DFT results

compound  space group  functional  theoretical band gap [eV]
Sc7Au8YS16  #6  r2SCANh  2.4